DD-r2SCAN predicts that the point defect V(O) in monoclinic HfO2 [P21/c, #14] (lowest formation energy configuration for each q) (remark: not checked against measurements) has a relaxation volume of the defect with charge 0 of -1.4 Å3, a slope of the defect formation energy versus biaxial strain in the (001) plane (tensile positive) for charge state 0 of 4 meV/% and a formation energy change per unit tensile strain under [100] uniaxial stress, defect charge 0 of 3 meV/%.
hybrid DFT (HSE06) predicts that interstitial F in wurtzite ZnO [P63mc] (in the lowest form on its migration path) (remark: a rival form or path lies close; not checked against measurements) has a relaxation volume in charge state -1 with the Fermi level at the valence band maximum of 6.4 Å3 and a relaxation volume in charge state -1 with the Fermi level at the conduction band minimum of 3.8 Å3.
DD-r2SCAN gives the H(i)-C(O) complex in monoclinic Hf1 O4 Zr1 [Pc, #7] (ordered alloy, ground-state structure in each charge state) (remark: not checked against measurements) a relaxation volume in charge state -1 with the Fermi level at the valence band maximum of 7.4 Å3, a relaxation volume in charge state -1 with the Fermi level at the conduction band minimum of 5.3 Å3, a ∂E^f/∂ε_biax, (001) plane, tensile ε > 0, q = -1, E_F = VBM of -108 meV/% and a strain derivative of the defect formation energy under uniaxial tension along [100], charge state -1, Fermi level at the VBM of -20 meV/%.
DD-r2SCAN gives the H(i)-F(i) complex in c-In2O3 (lowest formation energy configuration for each q) (remark: not checked against measurements) a relaxation volume of the defect with charge 0 of 9.5 Å3, a (dE_f/dε_∥)_min over orientations, (001) biaxial strain, tension positive, q = 0 of -132 meV/%, a largest (most positive or least negative) strain derivative of the formation energy among defect orientations, (001) biaxial tension, q = 0 of -94 meV/%, a strain derivative of the defect formation energy for uniaxial stress along [110] (tensile strain positive), charge state 0, minimum over defect orientations of -87 meV/% and a highest slope of formation energy vs. tensile strain among defect orientations, uniaxial stress along [110], charge 0 of 1 meV/%.